First-principles data

Compound; Space group; Case; Method; Density of states within about 0.2 eV of the Fermi level [states/eV per atom]; Spin polarisation near the Fermi level [%]; Largest spin moment on one atom [μB]
Cr2PdTe6; P-31m; 2D form, 1-layer; MS-B86bl; 0.291; 27.54; 2.960